α-cristobalite SiO2(101) with 4.9 single silanols per nm², reaction O-H* + SiH3(NSi2H6) → O-SiH2(NSi2H6)* + H2 (first ligand exchange), 1.63 nm² cell; HSE06-D3(BJ)//r2SCAN+rVV10 with a ωB97M-V cluster correction (remark: not checked against measurements); reactant adsorption energy (negative if bound): -0.65 eV; energy of reaction ΔEr (reactants and products both separated): -1.56 eV; pre-desorption reaction energy E_rxn (vs. separated reactants): -1.44 eV
hydrogen-terminated Si(110) surface, reaction SiCl4(g) + H* → SiCl3* + HCl(g) (exchange with a surface group; the two bonds swap partners) at a surface Si atom, 1.25 nm² cell; r2SCAN+rVV10 (remark: not checked against measurements); adsorption energy before reaction (negative if bound): -0.29 eV; E_rxn (separated products vs. separated reactants): 0.77 eV; pre-desorption reaction energy, from separated reactants to adsorbed products: 0.56 eV; desorption energy E_des (gaseous product): 0.21 eV
otherwise H-terminated Ge(001)-(2×1), reaction B2H6(g) → BH3* + BH3(g) (dissociative adsorption; one BH3 stays on the Ge atom) at the two atoms of one dimer (bare Ge and bare Si), 2.56 nm² cell; HSE06-D3(BJ)//r2SCAN+rVV10 (remark: not checked against measurements); adsorption energy before reaction (negative if bound): -0.36 eV; E_rxn (separated products vs. separated reactants): 0.28 eV